DFT results

Formula  Symmetry  Theory  Bulk modulus K calculated within the RPA [GPa]
KBaAs  F-43m, no. 216  the RPA on the bulk modulus (on r2SCAN's orbitals)  25
Sc4Nb2C3O3  P-3m1, no. 164  the RPA on the bulk modulus (on r2SCAN's orbitals)  218
Co2Al9  P21/c, no. 14  the RPA on the bulk modulus (on r2SCAN's orbitals)  98
ZrNiP2  P4/nmm, no. 129  the RPA on the bulk modulus (on r2SCAN's orbitals)  164
HfZn3  Imma, no. 74  the RPA on the bulk modulus (on r2SCAN's orbitals)  112
Cs6Te2S  I4/mmm, no. 139  the RPA on the bulk modulus (on r2SCAN's orbitals)  14